Within r2SCAN, a slab model of the (100) surface of CaPd2As2 (calcium palladium arsenide) (about 9 Å thick (on the ordered crystal's own axes), with Sb for the outermost As) is found to have a density of states within about 0.2 eV of the Fermi level of 0.477 states/eV per atom. The (100) surface of FeB-type HfSi (space group Pnma) (13.7 Å film) was studied in LDA, where its density of states within about 0.2 eV of the Fermi level equals 0.523 states/eV per atom. Within PBE, B2 TiCo (remark: doubtful) is found to have a density of states within about 0.2 eV of the Fermi level of 1.002 states/eV per atom and a spin polarisation near the Fermi level of 26.32 %. A slab model of the (110) surface of Ru-Ir compound RuIr (about 8 Å thick ({100} on the underlying cubic axes), with Ge for the outermost Ir) was studied in PBE, where its density of states within about 0.2 eV of the Fermi level equals 1.252 states/eV per atom. Within rev-vdW-DF2, a 2D form of titanium(IV) sulfide (space group No. 164) (5 layers) is found to have a density of states within about 0.2 eV of the Fermi level of 0.167 states/eV per atom. Within PBEsol, the (110) surface of RuCoAl2 (space group P4/mmm) (4.1 Å film) is found to have a density of states within about 0.2 eV of the Fermi level of 1.354 states/eV per atom, a spin polarisation near the Fermi level of -43.17 % and a largest spin moment on one atom of 0.984 μB. The (10-10) surface of Hf2CH (space group No. 166) (3.8 Å film) was studied in PBEsol, where its density of states within about 0.2 eV of the Fermi level equals 0.878 states/eV per atom. The (100) surface of MoWGe2Si2 (space group No. 12) (16.0 Å film) was studied in optB86b-vdW, where its density of states within about 0.2 eV of the Fermi level equals 0.417 states/eV per atom. The (101) surface of Zr-Ir compound Zr2Ir (space group No. 140) (8.5 Å film) was studied in LDA, where its density of states within about 0.2 eV of the Fermi level equals 1.080 states/eV per atom. A slab model of the (100) surface of iridium dioxide (about 11 Å thick) was studied in LDA, where its density of states within about 0.2 eV of the Fermi level equals 0.781 states/eV per atom. Within PBEsol, the (101) surface of SrCo2As2 (strontium cobalt arsenide) (space group No. 139) (7.4 Å film) is found to have a density of states within about 0.2 eV of the Fermi level of 0.569 states/eV per atom and a largest spin moment on one atom of 0.000 μB. InAlAsSb (space group R3m) was studied in r2SCAN, where its density of states within about 0.2 eV of the Fermi level equals 0.417 states/eV per atom and its mean Fermi velocity equals 8.203 10⁵ m/s. CuClBr (space group No. 8) was studied in LDA, where its density of states within about 0.2 eV of the Fermi level equals 0.713 states/eV per atom and its mean Fermi velocity equals 3.154 10⁵ m/s. A slab model of the (111) surface of molybdenum (about 8 Å thick, with W for the outermost Mo) was studied in PBEsol, where its density of states within about 0.2 eV of the Fermi level equals 0.670 states/eV per atom. Within PBE, the (010) surface of TaW2Mo2 (space group Fmm2) (6.8 Å film) is found to have a density of states within about 0.2 eV of the Fermi level of 1.024 states/eV per atom. The (11-20) surface of ZrWN2 (zirconium tungsten nitride) (space group No. 187) (5.5 Å film) was studied in r2SCAN, where its density of states within about 0.2 eV of the Fermi level equals 0.192 states/eV per atom.